monoclinic HfO2 (P21/c), C on O's site next to Sr on Hf's site, in its lowest form at each charge / hybrid DFT (HSE06) (remark: its two charges lie on unlike sites or axes; not checked against measurements) / transition level above valence band (-1/-2) 3.68 eV / pressure coefficient of the transition level's height above the valence band (-1/-2) 13 meV/GPa / pressure coefficient of the transition level's depth below the conduction band (-1/-2) -13 meV/GPa
rhombohedral Pb2ZrTiO6 (R3m, No. 160), point defect Ni_Zr / hybrid DFT (HSE06) (remark: not converged with the cell's size; less sure for a partly filled d or f shell; the carriers may be the host's own; a charge may not be stable; the host's gap is unsure; this method missed its lab check) / transition level above valence band (-2/-3) 3.39 eV / transition level below conduction band (-2/-3) 0.53 eV